First-principles data

At the HSE06 hybrid DFT level, interstitial O near the interface of Al2O3 on cation-terminated In0.5Ga0.5As(001) (0.7 Å into the In0.5Ga0.5As from interface 2, the lower cation-terminated (001) face of In0.5Ga0.5As against Al2O3, bonded to 1 As + 1 In at charge +2, bonded to 1 Al + 1 Ga + 1 In at charge -2) (remark: one site in one model) shows a net spin magnetic moment in charge state +1 of 1 μB, a shortest bond distance from the O atom, to a neighbouring As, charge state +1 of 1.702 Å, an intrinsic atomic orbital (IAO) partial charge of O in charge state +1 of -0.75 e and a peak single-atom spin from Hirshfeld population analysis, on As, in the +1 charge state of 0.42 μB.
At the CCSD(T)//ωB97X-D3(BJ) level, the gas-phase dissociative electron attachment e⁻ + c-C4H3F5 → C4H2F5 (SMILES FC1[CH]C(F)(F)C1(F)F) + H⁻ (parent molecule: 1,1,2,2,3-pentafluorocyclobutane) (remark: not checked against measurements) shows a thermodynamic threshold energy at 0 K of 3.70 eV.
According to r2SCAN meta-GGA, an O atom (bonded to 2 In and 2 Zn; 2.63 Å from the defect) at an O vacancy (charge +2; the missing O was bonded to 1 In and 3 Zn; nearest metals Zn at 2.4 Å, In at 2.4 Å, Zn at 2.5 Å, Zn at 2.7 Å and Zn at 2.9 Å) in amorphous In-Zn oxide (In:Zn = 1:3) (remark: not checked against measurements; a learned potential made the glass; without the cell's charged background, about 0.2 eV higher per unit of positive charge; with the core hole its sign may differ) has an O 1s BE shift (initial state only) vs. mean O BE of the defect-free film of 0.40 eV and an O 1s BE shift (initial state only, same atom, defective minus pristine) of 0.56 eV.
At the rev-vdW-DF2 level, subsurface interstitial N under the Mo/Si-terminated tetragonal MoSi2(110) surface (the most weakly bound atom of an adsorbed layer of 9.3 N atoms/nm² (5 per cell), with the others left on the surface, most stable site 2.15 to 4.3 Å deep) (remark: this method missed its lab check on pure metals; the layer reconstructs the surface, and other reconstructions may be lower; reference state: metastable, as a structure with another adatom moved lies lower) shows an energy relative to adsorbed N of 1.86 eV.
At the ωB97X-D3(BJ) level, the gas-phase protolysis RhF6 + CH3C(O)OH → Rh(CH3C(O)O)F5 + HF shows a length of the reacting Rh–F bond in the first reactant of 1.81 Å, a Mayer bond order in reactant 1 of the Rh–F bond involved in the reaction of 0.90, a Hirshfeld partial charge on the Rh atom of the first reactant of 1.05 e, a d(H–O) of the reacting bond in the second reactant of 0.97 Å and a MBO(H–O) for the reacting bond in the second reactant of 0.95.
According to DD-PBE0 on HSE06 geometries, a Li interstitial complexed with Li at the Ga position in wurtzite gallium nitride (charge +1, spin 1, about Cs symmetry, nucleus: Ga with 4 N at 1.93 to 1.94 Å, 1.94 Å from the atom with the most spin) (remark: the isotropic part lacks core polarization) has a ⁶⁹Ga isotropic hyperfine coupling of -44.1 MHz and a dipolar hyperfine coupling T(⁶⁹Ga) (A∥ = A_iso + 2T) of 0.81 MHz.
At the r2SCAN on r2SCAN+rVV10 geometries level, an F atom (bonded to S; one of 5 alike) of intact adsorbed SF6 on clean m-HfO2(001) (areal coverage of 0.95 per square nanometer) (remark: the surface is metastable, as it has a lower form) shows a Bader charge on F in the ground state of -0.66 e and a difference between the highest and lowest initial-state F 1s shifts of like atoms of 0.16 eV.
According to DFT (PBEsol), indium arsenide (F-43m) (under (001)[110] shear, all other stress components relaxed) has a shear stress (true) at 21% applied shear strain of 6.09 GPa, a shear stress (true) at 24.5% applied shear strain of 6.62 GPa, a shear stress (true) at 28% applied shear strain of 6.89 GPa, a shear stress (true) at 31.5% applied shear strain of 6.83 GPa and a shear stress (true) at 35% applied shear strain of 5.71 GPa.
According to r2SCAN+rVV10, the reaction O-AlMe(OiPr)* + O3 → O-AlMe(OCMe2-OOOH)* (oxidant's insertion; following O-H* + AlMe2(OiPr) → O-AlMe(OiPr)* + CH4; the grafted Al is bonded to one O and one OH of the surface) on hydroxylated α-Al2O3(0001) with 15.3 bridging OH/nm² (1.37 nm² simulation cell) has a new C-O bond length in the product of 1.51 Å and a new H-O bond length in the product of 0.97 Å.
At the rev-vdW-DF2//r2SCAN+rVV10 level, the reaction Y-O-H* + InMe3 → Y-O-InMe2* + CH4 (next cycle's ligand exchange; following O-H* + YCp3 → O-Y(C5H5)2* + CpH and then O-Y(C5H5)2* + H2O → O-Y(C5H5)(OH)* + CpH and then O-Y(C5H5)(OH)* + H2O → O-Y(OH)2* + CpH; the grafted Y is bonded to three O and one OH of the surface) on α-cristobalite SiO2(101) at a hydroxyl coverage of 4.9 nm⁻² (one OH per silanol Si) (computational cell spanning 1.63 nm^2) (remark: not checked against measurements; a surface group had already gained or lost an atom, unlike in the equation; the reference surface relaxed to a lower form; the starting fragment isn't quite the equation's) shows an E(pre-reaction complex) − E(surface) − E(gas-phase reactant) of -1.08 eV, a reaction energy with reactants and products at infinite separation of -1.00 eV, an overall reaction energy at the most favourable site found (isolated reactants → isolated products) of -1.32 eV, a reaction energy ΔE from non-interacting reactants to adsorbed products, desorption not included of -1.09 eV and a desorption energy of the gas-phase product of 0.09 eV.
According to ωB97M-V//ωB97X-D3(BJ), the gas-phase protolysis Pt(CH3)3Cp + N2H4 → Pt(NH2NH)(CH3)3 + CpH has a κ_Eck at 100 °C for the highest-lying TS of 1, a κ_Eck at 200 °C for the highest-lying TS of 1, a κ_Eck at 300 °C for the highest-lying TS of 1 and a κ_Eck at 400 °C for the highest-lying TS of 1.
According to rev-vdW-DF2 on r2SCAN+rVV10 geometries, the reaction Ti-O + H2S → Ti-SH + H-O of one molecule with one Ti-O bond in vitreous TiO2 (at one 2.08 Å bond selected for low transition-state and product energies, attacked Ti coordinated by 5 O, leaving O by 2 Ti, Ti–O–Ti angle 143°) (remark: barely checked against measurements; a learned potential made the glass; other bonds change too; probably about 0.2 eV too low, to judge by coupled cluster on molecules; the search is unsure in glasses with a metal; includes the molecule's move from another atom, where it may react more easily; the attacked bond doesn't fully break) has an activation energy relative to the molecule's lowest-energy state next to the bond of 0.40 eV.
According to r2SCAN on HSE06 geometries, W on Si's site in 3C-SiC (F-43m) (3C polytype, charge 0, spin 1, about Td symmetry, nucleus: C with 3 Si at 1.87 Å and 1 W at 2.03 Å, 2.03 Å from the atom with the most spin, mean of 4 alike) (remark: in a test radical the isotropic part was over 25% off the all-electron value) has a carbon-13 contact hyperfine coupling of -9.99 MHz and a dipolar ¹³C hyperfine coupling constant T (A∥ = a_iso + 2T) of -0.09 MHz.
According to BEEF-vdW on rev-vdW-DF2 geometries, an ordered monolayer of the carboxylic acid C9H18O2 (R-COOH → RCOO* + ½ H2, R = octyl) on bare W(110) (4.72 molecules per nm², 1 per cell) (remark: this kind of calculation missed its lab check; such changes were mostly too negative; a carboxylate has bent over, and binds through its carbon too) has a Φ_coated − Φ_uncoated of -1.06 eV.
According to transition-state theory on rev-vdW-DF2//r2SCAN+rVV10, the reaction N-SiH2(NMe2)* + NH3 → N-SiH2(NH2)* + HNMe2 (co-reactant's ligand exchange; following N-H* + SiH2(NMe2)2 → N-SiH2(NMe2)* + HNMe2; the grafted Si is bonded to one NH of the surface) on β-Si3N4(0001) terminated with 6.0 NH2 and 6.0 NH groups per nm² (computational cell spanning 1.50 nm^2) (remark: r2SCAN+rVV10 missed its lab check on barriers) has a log10 k for the surface reaction of the adsorbed reactant (k in s⁻¹, 300 °C) of -1.4 and a log10 k for the surface reaction of the adsorbed reactant (k in s⁻¹, 400 °C) of 0.3.
According to G0W0@ωB97X-D3(BJ)//ωB97X-D3(BJ), gaseous [AlBr3]2 (name: aluminium tribromide dimer) has an electron binding energy of occupied level 1, numbered downward from the highest with degenerate levels taken together of 10.9 eV.
At the rev-vdW-DF2 level, an ordered monolayer of the amine C10H6F17N (R-NH2 → RNH2*, R = 1H,1H,2H,2H-perfluorodecyl) on clean Ti(0001) (3.37 molecules/nm², 1 per cell) (remark: this kind of calculation missed its lab check; r2SCAN+rVV10's magnetism here may be an artefact; such changes were mostly too negative; without spin, though the layer may be magnetic) shows a Φ_coated − Φ_uncoated of -1.25 eV.
At the optB88-vdW//rev-vdW-DF2 level, the surface reaction CCH2CHCCCHCHC* + O* ⟶ CCHCHCCCHCHC* + OH* on the Ir(100) slab (remark: not checked against measurements) shows a ΔE_rxn (species adsorbed separately) of -0.14 eV.
According to LAK on r2SCAN geometries, α-Ga2O3 (R-3c) with F at 4.17% of the O positions and a dopant density of 2.6 × 10²¹ /cm³ (periodic dopants in the neutral charge state, lattice vectors of the r2SCAN-relaxed undoped host, spin-orbit effects omitted) (remark: the same calculation in HSE06 missed its lab check) has a c-axis optical effective mass of the undoped host at the same electron density in the rigid-band approximation of 0.559 m_e and a m_opt,⊥c (undoped host, RBA, matched electron concentration) of 0.521 m_e.
At the rev-vdW-DF2 level, an ordered monolayer of the carboxylic acid C12H24O3 (R-COOH → RCOO* + ½ H2, R = 11-hydroxyundecyl) on clean Rh(111) (4.02 molecules/nm², 1 per cell) (remark: this kind of calculation missed its lab check; such tilts were far too large) shows a chain tilt angle from the surface normal of 46 degrees.
According to transition-state theory on rev-vdW-DF2 with r2SCAN+rVV10's prefactor, an isolated In adatom on Cl-passivated Si(111) with one Cl per top-layer Si atom (remark: the same calculation in r2SCAN+rVV10 missed its lab check on barriers) has a per-path rate constant for hopping in the lowest-barrier direction at 25 °C of 1.6e+10 s⁻¹ and a per-path rate constant for hopping in the lowest-barrier direction at 100 °C of 4e+10 s⁻¹.
According to RPBE//rev-vdW-DF2, TiBr adsorbed on the Al(CH3)-precovered Al-terminated Al3Ti(110) surface (5.7 Al(CH3)/nm²) (periodic surface cell of 1.4 square nanometres) (remark: the same calculation in rev-vdW-DF2 missed its lab check on clean surfaces; the layer rearranges into a lower form than its reference; the search may have missed a lower arrangement of the layer) has an energy of formation from Ti(s), HBr(g) and H2(g) of -1.71 eV.
At the HSE06 hybrid DFT level, a V_O–N complex near the o-Hf0.5Zr0.5O2(100)/a-Al2O3 interface (within non-crystalline Al2O3, 0.0 Å from interface no. 1) (remark: one site in one model) shows a net spin magnetic moment in charge state +2 of 1 μB, a shortest bond distance from the N atom, to a neighbouring O, charge state +2 of 1.344 Å, an intrinsic atomic orbital (IAO) partial charge of N in charge state +2 of -0.36 e and a peak single-atom spin from Hirshfeld population analysis, on N, in the +2 charge state of 0.53 μB.
According to PBEsol on r2SCAN geometries, Fe migration by the vacancy mechanism in TaN (P-6m2) (on Ta's site, paired with a vacancy of Ta) (remark: not checked against measurements) has a binding energy of the solute–vacancy pair (positive values mean binding) of 0.27 eV.
According to r2SCAN meta-GGA, an O atom (bonded to 1 In, 2 Ga and 1 Zn at 1.90 to 2.47 Å) in amorphous In-Ga-Zn oxide (In:Ga:Zn = 2:3:1) (defect-free, quenched sample 8) (remark: such values missed their lab check; a learned potential made the glass) has a C_Q(¹⁷O) of 6.05 MHz and a ηQ of 0.16.
At the r2SCAN+rVV10//rev-vdW-DF2 level, the reaction SiH3Cl* → SiH3* + Cl* on Si-terminated MnP-type RhSi(011) (axes b < a < c) precovered with 4.4 PF3 per nm² (1.58 nm² cell) (remark: not checked against measurements; an adsorbed state may be short-lived) shows a ΔE_rxn (species adsorbed separately) of -0.69 eV.
At the PBEsol on rescaled r2SCAN geometries level, a free-standing (0001) slab, 1.05 nm thick, of vanadium disilicide (P6_222) (5 atomic layers thick, [10-10] transport direction, T = 300 K) (remark: not checked against measurements) shows a width-normalised Sharvin conductance GSh/W of 5.69 G₀/nm, a specific ballistic conductance Gb/A of 0.419 ×10¹⁵ S/m², a specific ballistic conductance (G/A) divided by its bulk value of 0.988, a (σ/τ)/(σ/τ)_bulk at equal constant τ of 1.03 and a majority-spin fraction of the ballistic conductance of 46 %.
According to r2SCAN meta-GGA, W on Ga's site near the interface of amorphous Al2O3 on β-Ga2O3(-201) (7.0 Å into the β-Ga2O3 from interface 1) (remark: one site in one model; shallow levels aren't counted) has a stable defect charge with Fermi energy at the valence band top of β-Ga2O3 of 3 e and a stable charge state at EF = CBM of β-Ga2O3 of 1 e.
According to DD-PBE0 on HSE06 geometries, a substitutional Nb dopant in diamond-cubic germanium (at the measured lattice, charge -1, spin 1, about Td symmetry, nucleus: Nb with 4 Ge at 2.53 Å, part of the defect and with the most spin) has a spin-up minus spin-down electron count in the atom's Voronoi cell of 1.499 electrons.
According to r2SCAN meta-GGA, F at the Cu(111)/3C-SiC(111) coincidence interface with Si-terminated SiC (solute coverage 1 atom per 0.72 nm², 13:9 coincidence cell, 13.9° rotation, SiC strained -1.4% and -1.4%) (remark: this method missed its lab check; an idealized interface, with no sites tried inside the SiC; the conductor would break within itself first; includes a transfer of charge that parted faces wouldn't have) has a ΔW_sep per solute atom (Rice-Wang), solute on the SiC fracture surface, negative for embrittlement of -2.59 eV and a segregation-induced change in W_sep per unit area (solute staying on the SiC fracture surface) of -0.58 J m-2.
According to PBEsol ΔSCF on r2SCAN+rVV10 geometries, a Si atom (in SiH3; bonded to 3 H, and to 5 Cu of the surface) of the adsorbed product of the step SiH4 → SiH3* + H* on clean Cu(110) (areal coverage of 0.93 per square nanometer) (remark: not checked against measurements; the product may have lower forms) has an EB(Si 2p3/2) + Φ(adsorbate-free surface) − EB(Si 2p3/2 of Si bonded to 4 H in gas-phase SiH4) of -2.45 eV.
At the detailed balance with unit sticking on r2SCAN+rVV10//rev-vdW-DF2 level, AlI3 adsorbate on NiAl(100), Al-terminated (remark: the same calculation in rev-vdW-DF2 missed its lab check on binding energies; some starts fell apart, so it may be short-lived) shows a log₁₀ of the desorption rate coefficient in s⁻¹ at 200 °C of -16.6, a log₁₀ of the desorption rate coefficient in s⁻¹ at 300 °C of -10.9 and a log₁₀ of the desorption rate coefficient in s⁻¹ at 400 °C of -6.9.